Simulation summary

- amorphous SiOCN with 11% H (modelled as Si40O40N18C10H14), reaction Si-C + HCl → Si-Cl + H-C of one molecule with one Si-C bond, at one 2.03 Å bond picked for a low transition state, with the attacked Si bonded to 1 O, 1 N and 2 C, and the leaving C to 4 Si at angles of 99°, 115° and 116° to the bond: r2SCAN+rVV10 (remark: this method missed its lab check on reaction energies; the glass is a bond-switching model) reaction free energy (25 °C, 1 bar of each gas) 0.60 eV, reaction free energy (400 °C, 1 bar of each gas) 1.22 eV, reaction free energy (900 °C, 1 bar of each gas) 2.02 eV